DFT results

- ScSiCN in P63mc, (21-30) surface: DFT (r2SCAN) specific surface energy 1.97 J/m2
- MoFeSi in Pnma, No. 62, (210) surface: DFT (r2SCAN) specific surface energy 2.10 J/m2
- Ti4Co2Pd3Sn4 in P4_2/nmc, No. 137, (101) surface: DFT (r2SCAN) specific surface energy 1.67 J/m2
- GeSb2Po2Se2 in R-3m, No. 166, (0001) surface: r2SCAN+D4 specific surface energy 0.16 J/m2